Calculated properties

## HfTaNb [P3m1], neutral Hf-on-Nb antisite, 27-atom cell
r²SCAN+SOC results
electronic density of states near the Fermi level (within about 0.4 eV): 1.191 states/eV per atom

## BiTi$_2$Sc$_2$Sb [I4mm], antimony-site lead (Pb$_\text{Sb}$), 1 of 5 replaced
DFT (PBEsol) results
electronic density of states near the Fermi level (within about 0.4 eV): 1.139 states/eV per atom

## Ga$_{12}$FeMn [Amm2]
r²SCAN+SOC results
electronic density of states near the Fermi level (within about 0.4 eV): 0.332 states/eV per atom

## Ti2VCN2 [I4mm]
DFT (PBEsol) results
electronic density of states near the Fermi level (within about 0.4 eV): 0.466 states/eV per atom

## CuBa$_2$O$_3$ [Immm], oxygen-site bromine (Br$_\text{O}$) (next to 2 Cu), 1 of 15 replaced
TASK results
electronic density of states near the Fermi level (within about 0.4 eV): 0.098 states/eV per atom

## Fe$_3$CrNb$_2$ [R$\bar{3}$m]
r2SCAN meta-GGA results
electronic density of states near the Fermi level (within about 0.4 eV): 1.262 states/eV per atom

## platinum ditelluride (PtTe$_2$) [Pnma]
r2SCAN meta-GGA results
electronic density of states near the Fermi level (within about 0.4 eV): 0.377 states/eV per atom

## W$_2$NbTiN$_4$ [Pmm2]
r²SCAN+rVV10 results
electronic density of states near the Fermi level (within about 0.4 eV): 0.305 states/eV per atom

## TaTi2C2Si [P-3m1], neutral N interstitial, 48-atom cell
DFT (PBEsol) results
electronic density of states near the Fermi level (within about 0.4 eV): 0.275 states/eV per atom

## GaV$_4$Ge [P4/mmm]
N12 results
electronic density of states near the Fermi level (within about 0.4 eV): 0.799 states/eV per atom

## Sc$_3$AsTe$_3$ [P2$_1$/m]
MS-PBEl results
electronic density of states near the Fermi level (within about 0.4 eV): 0.170 states/eV per atom

## CuPtPd$_5$Co$_4$Fe [Pm]
r²SCAN+rVV10 results
electronic density of states near the Fermi level (within about 0.4 eV): 0.722 states/eV per atom
DOS spin polarization near E$_F$: -62.18 %
largest local spin magnetic moment μ$_{spin}$: 3.369 μ_B

## RuWO$_4$ [Cmmm], neutral antisite ruthenium on the tungsten sublattice (Ru$_\text{W}$), 24-atom supercell
optB88-vdW results
electronic density of states near the Fermi level (within about 0.4 eV): 0.491 states/eV per atom

## NiPt$_4$RuGe$_4$ [Amm2], neutral germanium vacancy (V$_\text{Ge}$) (next to 1 Ni and 6 Pt), 30-atom supercell
DFT (PBEsol) results
electronic density of states near the Fermi level (within about 0.4 eV): 0.472 states/eV per atom

## Al$_3$Cu$_2$CoZrLi$_2$ [Amm2]
HISS+SOC results
electronic density of states near the Fermi level (within about 0.4 eV): 0.371 states/eV per atom

## V-phase AlSc$_2$Si$_2$, neutral antisite silicon on the scandium sublattice (Si$_\text{Sc}$), 30-atom supercell
DFT (PBEsol) results
electronic density of states near the Fermi level (within about 0.4 eV): 0.401 states/eV per atom